* 4H-SiC (P63mc), vacancy of Si, 4H polytype, charge -1, spin 3/2, on the hexagonal site of Si, about C3v symmetry, nucleus: Si with 4 C at 1.83 to 1.91 Å, 1.83 Å from the atom with the most spin, mean of 9 alike: r²SCAN on HSE06 geometries (remark: the isotropic part lacks core polarization) isotropic HFCC of ²⁹Si 8.72 MHz, ²⁹Si anisotropic hyperfine parameter b (with A∥ = a + 2b) -0.20 MHz
* the reaction WOI3* → WI3* + O* on Si-terminated tetragonal WSi2(112): optB88-vdW//rev-vdW-DF2 (remark: this method puts whole depositions too far uphill; the surface itself rearranges) reaction energy at infinite separation of the adsorbed species -0.91 eV
* Nb(CO) adsorbed on Si-terminated NbSi2(10-12): RPBE//rev-vdW-DF2 (remark: the same calculation in rev-vdW-DF2 missed its lab check; the surface itself rearranges) formation energy taking Nb(s), CH4(g), H2O(g) and H2(g) as the reference states 1.61 eV
* initially bare m-HfO2(-111) at an oxygen replacement density of 0.8 nm⁻², with 2 F taking the place of each O, 1.31 nm² cell: r²SCAN+rVV10 back-bond scission count per cell 0.0